Simulation summary

With DFT (r2SCAN), we obtain for an O vacancy near the interface of SiO2 on Si(001) under 1.5% biaxial tension (0.3 Å on the Si side of interface 1, site bonded to 2 Si atoms) (remark: one site in one model; shallow levels aren't counted) a stable charge across the gap of Si of 0.00 e.
With HISS, we obtain for a Si dangling bond (backed by two N and one O) with B in place of the Si near the interface of Si4O5N2 on Si(001) (1.9 angstroms inside the Si₄O₅N₂ (amorphous) from interface 1) (remark: one site in one model; shallow levels aren't counted) a stable charge across the gap of Si of 0.00 e.